DFT results

| formula | space group | functional | density of states within about 0.4 eV of the Fermi energy [states/eV per atom] |
|---|---|---|---|
| Pt5InBi | P4/mmm | AM05 | 0.404 |